Computed values

* InMe3 adsorbed on Ir(111), with a quarter layer of O in fcc hollows (2×2), coverage 0.98 per nm², intact: r2SCAN+rVV10 (remark: at best metastable, as a reacted form is lower in r2SCAN+rVV10) d_min(In_ads-Ir_surf) 3.16 Å, largest Δr(In–C) upon adsorption 0.040 Å